DFT results

At the GGA-PBEsol level, cubic Y-Ni-In compound YNi<sub>4</sub>In [#216] shows a formation energy of -0.41 eV per atom. According to PET-OMat-S (machine-learned potential), Cu2HgSiSTe2Se [Cm] has a formation energy of -0.20 eV per atom. According to HSE, orthorhombic Ti-Mo-Ru compound TiMoRu<sub>2</sub> [#63] has a formation energy of -0.40 eV per atom. According to LAK, orthorhombic K<sub>5</sub>H<sub>4</sub>F [#71] (remark: doubtful: it includes the strain energy of another functional's geometry) has a formation energy of -0.87 eV per atom. According to HSE, cubic PdSe<sub>2</sub> (palladium selenide) [#205] has a formation energy of -0.28 eV per atom. According to PET-OMAD-S (machine-learned potential), rhombohedral SnGe<sub>6</sub>Si [#160] has a formation energy of 0.04 eV per atom. According to GGA-PBEsol, monoclinic K<sub>2</sub>ThCl<sub>4</sub>IBr [#8] has a formation energy of -2.00 eV per atom. At the r2SCAN+D3(BJ) level, In2O3 [P63/mmc] shows a formation energy of -1.79 eV per atom. When In2O3 (C-M2O3 type, Ia-3) is measured, the formation enthalpy is -926 kJ/mol (298 K). According to LDA, PdPtIn2 [Fm-3m] has a formation energy of -0.49 eV per atom. According to BEEF-vdW, rhombohedral Ba-Pd-Ag compound BaPdAg<sub>2</sub> [#166] has a formation energy of -0.30 eV per atom. According to PET-OMat-S+D3(BJ) (machine-learned potential), rhombohedral NaIrSe<sub>2</sub> (sodium iridium selenide) [#166] has a formation energy of -0.59 eV per atom. At the MS0 level, Ru2PdPtO8 [Immm] shows a formation energy of -0.90 eV per atom.